First-principles data

Q: What does r2SCAN+rVV10 give for atomic nitrogen adsorbed on the Si(100)-(2×1) surface with one NH2 and one H per dimer, all NH2 groups on the same side of the dimer row (coverage 0.85 per nm²) (remark: not checked against measurements; the gap nearly closes, so it's sensitive to the cell and method; a bond of the surface opens)?
A: The adsorption energy E_ads (negative = exothermic) is -5.00 eV and the adsorption energy referenced to half a gas-phase N2 molecule is -0.21 eV.

Task: estimate the GGA-PBEsol result for the band of the antisymmetric Al-O stretch of OH bonded to three Al (mixed with the skeletal bend at OH bonded to three Al; bend of OH bonded to Al; 7 modes per cell) on hydroxylated α-Al2O3(0001), with 5.1 terminal OH and 5.1 bridging OH per nm² (1.4 nm² cell) (remark: not checked against measurements).
Answer: per-cell infrared absorption intensity for light polarized normal to the surface 2.8 km/mol

Q: What does r²SCAN give for a Si dangling bond (backed by three Si, a model of the Pb1 centre) near the interface of Si4O5N2/Si(001) interface (1.0 Å into the Si from interface 2, total charge 0, reaction: among the atoms of Si-F + H2O, a step that breaks Si-F and Si-O and forms Si-O and Si-F) (remark: one path at one site in one model; not checked against measurements)?
A: The initial-state energy E_IS referenced to the isolated neutral passivated dangling bond and H2O(g) is -0.31 eV and the E_final − [E(isolated neutral passivated site) + E(H2O, gas)] is 0.51 eV.

Task: estimate the harmonic transition-state theory on RPBE//rev-vdW-DF2 result for the SiClCH3* → CH3* + SiCl* reaction on nickel-terminated δ-Ni2Si(100) (axes b < a < c).
Answer: log10 of the forward rate constant in s⁻¹ at 200 °C 5.0, log10 of the forward rate constant in s⁻¹ at 300 °C 6.4, log10 of the forward rate constant in s⁻¹ at 400 °C 7.3 and log10 k_b (s⁻¹ per site, unit coverages) at 300 °C 8.3

Q: What does optB88-vdW//rev-vdW-DF2 give for the reaction TiBr4* → TiBr3* + Br* on Al-terminated γ-TiAl(110) (remark: the same calculation in rev-vdW-DF2 missed its lab check)?
A: The activation energy (E_a) relative to the adsorbed reactant state is 0.37 eV and the energy of the activated complex relative to the reactant in the gas phase is -2.05 eV.

Task: estimate the ωB97M-V//ωB97X-D3(BJ) result for the gas-phase dissociation Zr(MeCp)2(OMe) → Zr(MeCp)2 + OCH3 (remark: not checked against measurements).
Answer: D_0 4.80 eV

Task: estimate the r2SCAN+rVV10 result for the reaction O-H* + butanal → O-(butanal·H)* on amorphous WO3 with 4.1 OH/nm² (model of the native oxide on W) (1.46 nm² cell) (remark: one patch of a glass that a learned potential made).
Answer: H–O separation at the saddle point for the bond that forms 1.09 Å, C–O separation at the saddle point for the bond that forms 1.97 Å, O–H separation at the saddle point for the bond that breaks 1.33 Å, lower limit on the imaginary-mode wavenumber at the TS 176 1/cm and ΔE_ZPE of the transition state with respect to the isolated reactants 0.05 eV

Task: estimate the LAK + defect scattering theory result for B at an interstitial site (B_i) in Mo3Si [Pm-3n] (remark: not checked against measurements).
Answer: dilute-limit defect resistivity per at.% 14.6 μΩ cm per at.%

Q: What does HSE06 (partly with r2SCAN force constants) + T-matrix and Boltzmann transport give for a vacant O lattice site in bixbyite In2O3 (charge +2, no free-carrier scattering, 1e20 defects/cm³, 300 K, relaxation-time approximation) (remark: the same calculation in r2SCAN missed its lab check on dopants that give free carriers; the defect's scattering is probably a little low; the change in the bonds probably reaches beyond the atoms calculated; a lower structure may have been missed; this charge state may not be the stable one)?
A: The frequency below which phonons contribute 50% of κ_L is 1.4 THz and the phonon mean free path ℓ at which the normalised accumulated κ is 50% is 110 nm.

Task: estimate the RPBE-D3//r2SCAN+rVV10 result for N2O adsorbed on bare rutile SnO2(110) (coverage 0.78 per nm², intact) (remark: depends on the slab's thickness).
Answer: adsorption energy E_ads (negative = exothermic) -0.37 eV

Task: estimate the HSE result for a H–Cl defect pair (H_i–Cl_O) in monoclinic ZrO2 [P2_1/c] (in its lowest form at each charge) (remark: not checked against measurements).
Answer: charge-state transition level (+2/0) referenced to the VBM 3.84 eV, dε(+2/0)/dP, referenced to the VBM -1 meV/GPa and pressure coefficient of E_C − ε(+2/0) -2 meV/GPa

Q: What does r2SCAN+rVV10 give for polar orthorhombic (Pca21) HfO2 with Ba on 3.12% of the cation sites and compensating vacancies on 1.56% of the O sites ((111) film at -1% biaxial strain, one quasi-random Hf31BaO63 cell, uniform polarization reversal with the polar and spacer layers swapping roles) (remark: not checked against measurements; the saddle didn't fully converge; the band's highest image may be no saddle)?
A: The polarization switching barrier is 88.1 meV per formula unit.

Task: estimate the r2SCAN (VASP) result for substitutional Fe solute on the Ga site at a coherent (111) twin boundary in GaAs [F-43m] (a rotation twin, charge 0).
Answer: defect relaxation volume away from the fault, in the bulk-like region -1.0 Å³

Task: estimate the transition-state theory on r2SCAN+rVV10 result for the reaction O-H* + MoOCl4 → O-MoOCl3* + HCl at a full inhibitor layer of ethanol (bound by EtOH + OH* → C2H5O* + H2O; 3.4 per nm²), less one molecule per cell, on amorphous SiO2 surface with an OH density of 4.1 nm⁻² (1.45 nm² cell, gas at 10 Pa) (remark: not checked against measurements; an unconfirmed saddle; one patch of a glass that a learned potential made; the slab has a lower form; with estimated vibrations).
Answer: activation energy of the reaction from the adsorbed state, from the local Arrhenius slope at 400 °C 0.84 eV, base-10 logarithm of the Arrhenius A factor for reaction from the adsorbed precursor state in s⁻¹ at 400 °C 13.2, log10 of the surface reaction rate constant relative to the adsorbed state, k in s⁻¹, T = 400 °C 6.9, log10 of the backward rate constant (s⁻¹) at 400 °C 10.9 and log10 of the reaction probability per surface collision at 400 °C -3.7

Task: estimate the B3LYP-D4/C-PCM result for the second transition state in the aqueous cleavage of the Si-O bond of Si(OSiH3)2F-OSiH3 (a cluster model of SiO2) by OH⁻ with N(CH3)4⁺ (3 further explicit waters, etchant at 1 mol/L, its parts already together, associative path; at this point: Si-O breaks).
Answer: distance between the central Si and the leaving O 2.405 Å and abs(ν_imag) 158 1/cm

Q: What does B3LYP-D4/C-PCM with 12 explicit outer waters give for the [Cu(NH3)4(H2O)]2+ cation in aqueous media (square pyramidal, doublet)?
A: The average Cu–NH3 bond length is 2.055 Å, the average Cu–OH₂ bond length is 2.458 Å, the count of donated hydrogen bonds to outer-sphere water is 9 and the number of hydrogen bonds accepted from outer-sphere water molecules is 1.